Calculated properties

At the LDA + Kubo-Greenwood on PBEsol geometries level, atomic site-swapping disorder in PtSi [Pnma, orthorhombic] (LRO parameter 0.50, ordered = 1, random = 0, no phonons, orientation-averaged) (remark: not checked against measurements; the perfect host distorts too; part may come from the host's own distortion; the lattice partly rebuilt itself on relaxing; a cell changed shape, which a film might not allow; not fully relaxed) shows a residual resistivity ρ0 of 190 uOhm cm.